Simulation summary

Crystal & System & Method & Remark & Result \\
\hline
the aqueous cleavage of the Zr-O bond of Zr(OH)3-OZr(OH)3 (a cluster model of ZrO2) by water (helped by NH3) & 3 further explicit waters, etchant at 1 mol/L, hydrolysis & LC-ωPBE-D3(BJ)/SMD//B3LYP-D4 & this method missed its lab check; in ωB97M-V/SMD it lies below a neighboring minimum, so is no barrier from that side; includes the metal's uptake of water; the metal may hold too few waters; forms with a further bridge, which can be much lower, were left out & activation free energy ΔG‡ for breaking the Zr-O bond at 25 °C (referenced to infinitely separated reactants) -17.9 kJ mol⁻¹ \\
the aqueous oxidation of the Si-H bond of SiH(SiH3)2-H (a cluster model of silicon) by H2O2 with HCl & 3 further explicit waters, etchant at 1 mol/L, its parts already together, one-step oxidation & ωB97M-V/C-PCM//B3LYP-D4 & this method missed its lab check; probably too high, as this functional overestimates saddles with a long O-O bond & Gibbs energy of the transition state relative to the separated reactants (Si-O forms, H-O forms, Si-H breaks, O-O breaks and H transfer, 25 °C) 139.6 kJ/mol \\
the aqueous oxidation of the Ge-Sn bond of GeH2(OH)-SnH3 (a cluster model of GeSn) by peracetic acid & 3 further explicit waters, etchant at 1 mol/L, one-step oxidation & ωB97M-V/C-PCM//B3LYP-D4 & this method missed its lab check; probably too high, as this functional overestimates saddles with a long O-O bond & Gibbs free energy of the transition state (Ge–O and Sn–O formation, Ge–Sn and O–O cleavage) relative to the separated reactants at 25 °C 126.2 kJ mol⁻¹ \\
the aqueous cleavage of the Zn-O bond of Zn(OH)(H2O)2-OSn(OH)3 (a cluster model of an oxide of In, Ga, Zn or Sn, such as IGZO or ITO) by acid hydrolysis with H3O⁺ & 3 further explicit waters, etchant at 1 mol/L, hydrolysis & LC-ωPBE-D3(BJ)/SMD//B3LYP-D4 & this method missed its lab check; includes the metal's uptake of water; the metal may hold too few waters; forms with a further bridge, which can be much lower, were left out & activation free energy ΔG‡ for breaking the Zn-O bond at 25 °C (referenced to infinitely separated reactants) -85.7 kJ mol⁻¹; free energy of the product complex with respect to the isolated reactants at 25 °C -95.7 kJ mol⁻¹ \\
the aqueous oxidation of the Si-Si bond of Si(SiH3)2(OH)-SiH3 (a cluster model of silicon) by H2O2 & no further explicit waters, etchant at 1 mol/L, one-step oxidation & LC-ωPBE-D3(BJ)/SMD//B3LYP-D4 & this method missed its lab check; a closed shell was kept, though an open one is lower & Gibbs energy of the transition state relative to the separated reactants (2 Si-O bonds form, Si-Si breaks, O-O breaks and H transfer, 25 °C) 180.7 kJ/mol \\
the aqueous oxidation of the Si-H bond of Si(SiH3)3-H (a cluster model of silicon) by peracetic acid with HF & 3 further explicit waters, etchant at 1 mol/L, its parts already together, one-step oxidation & ωB97M-V/C-PCM//B3LYP-D4 & this method missed its lab check; probably too high, as this functional overestimates saddles with a long O-O bond & free energy barrier from the separated reactants at 25 °C for forming Si–O and H–O bonds and breaking Si–H and O–O bonds with transfer of 4 H 147.6 kJ mol⁻¹ \\
acidic hydrolysis of Si(SiH$_3$)$_3$–F (a cluster model for Si after halogen-based etching) at its Si–F bond by H$_3$O⁺ in water & 1 further explicit water, etchant at 1 mol/L, direct path with no adduct & DLPNO-CCSD(T)/CBS//B3LYP-D4 plus ωB97M-V/SMD solvation & this method missed its lab check; no saddle was found, so a constrained structure stands in for it; with so few waters the separated reactants lie too high, so the etchant seems too reactive & Gibbs energy at 25 °C of the activated complex (forming Si···O, breaking Si···F, transfer of H) minus that of the isolated reactants 104.9 kJ mol⁻¹ \\
OH⁻ attack on SiH(SiH$_3$)$_2$–Br (molecular model of silicon after a halogen etch) in water with rupture of the Si–Br bond & explicit solvation by 3 extra waters, 1 molar etchant, direct channel, not via an adduct & LC-ωPBE-D3(BJ)/SMD//B3LYP-D4 & this method missed its lab check; no saddle was found, so a constrained structure stands in for it & Gibbs energy at 25 °C of the activated complex (forming Si···O, breaking Si···Br, transfer of H) minus that of the isolated reactants 37.5 kJ mol⁻¹ \\
HF-induced rupture of the Si–Si bond in the model silicon cluster SiH$_2$(SiH$_3$)-SiH$_3$ in water with HCl present & 3 additional explicit water molecules, 1 M preassociated etchant, direct pathway without adduct formation & PBE0-D3(BJ)/SMD//B3LYP-D4 & this method missed its lab check & G(TS) − G(separated reactants) at 25 °C for forming Si-F, breaking Si-Si and transferring 3 H 135.5 kJ mol⁻¹; free energy of the product complex with respect to the isolated reactants at 25 °C -33.3 kJ mol⁻¹ \\
aqueous cleavage of the Zn-O bond of Zn(OH)(H2O)2-OZn(OH)(H2O)2 (a cluster model of an oxide of In, Ga, Zn or Sn, such as IGZO or ITO) by acid hydrolysis with H3O⁺ & explicit solvation by 3 extra waters, 1 molar etchant, hydrolytic mechanism & LC-ωPBE-D3(BJ)/SMD//B3LYP-D4 & this method missed its lab check; includes the metal's uptake of water; the metal may hold too few waters; forms with a further bridge, which can be much lower, were left out & activation free energy ΔG‡ for breaking the Zn-O bond at 25 °C (referenced to infinitely separated reactants) -15.0 kJ mol⁻¹; free energy of the product complex with respect to the isolated reactants at 25 °C -40.3 kJ mol⁻¹ \\
Si–Cl cleavage reaction of SiH$_3$-Cl with OH⁻ in water & explicit solvation by 3 extra waters, 1 molar etchant, direct channel, not via an adduct & LC-ωPBE-D3(BJ)/SMD//B3LYP-D4 & this method missed its lab check; no saddle was found, so a constrained structure stands in for it; in ωB97M-V/SMD it lies below a neighboring minimum, so is no barrier from that side & Gibbs energy at 25 °C of the activated complex (forming Si···O, breaking Si···Cl, transfer of H) minus that of the isolated reactants 31.6 kJ mol⁻¹ \\
the aqueous cleavage of the Si-Cl bond of Si(SiH3)3-Cl (a cluster model of silicon after a halogen's etch) by HF2⁻ & 3 further explicit waters, etchant at 1 mol/L, direct path with no adduct & DLPNO-CCSD(T)/CBS//B3LYP-D4 plus ωB97M-V/SMD solvation & this method missed its lab check; no saddle was found, so a constrained structure stands in for it & Gibbs energy of activation Δ‡G at 25 °C referenced to the separated reactants (Si–F bond making, Si–Cl bond breaking) 60.8 kJ mol⁻¹ \\